Calculated properties

crystal & case & method & remark & result \\
\hline
thermal ALD of RuAl on Al/Ru-terminated RuAl(110) from Ru(acac)2(CO)2, then Al(C2H5)3 & doses: 10 Pa for 2 s then 100 Pa for 10 s, with 5 s purges, acac: acetylacetonate & a mean-field microkinetic model on rev-vdW-DF2 (worse than guessing on published processes) & this model missed its lab check; the model has no sink for the precursor's carbon, so any that stays limits growth; no growth of RuAl, with solid Al2O3 favoured; that may be false, as this functional puts deposition too far uphill & net Al growth per cycle (100 °C) 0.00 atoms/nm²; net Ru growth per cycle (100 °C) 0.00 atoms/nm² \\
thermal ALD of CuAl2 on Al-terminated θ-CuAl2(001) from Cu(hfac)(cod), then AlI3, then H2 & doses: 10 Pa for 2 s then 100 Pa for 10 s then 100 Pa for 10 s, with 5 s purges, cod: 1,5-cyclooctadiene, hfac: hexafluoroacetylacetonate & a mean-field microkinetic model on RPBE//rev-vdW-DF2 (worse than guessing on published processes) & this model missed its lab check; the precursor already loosens a ligand as it lands; the model has no sink for the precursor's carbon, so any that stays limits growth; saturation is unsure, as dense layers rebuild the surface; etching; that may be false, as this functional puts deposition too far uphill; the amount may depend on the film's assumed reach; etching may be this functional's error & net Al growth per cycle (400 °C) -10 atoms/nm²; net Cu growth per cycle (400 °C) -5.0 atoms/nm² \\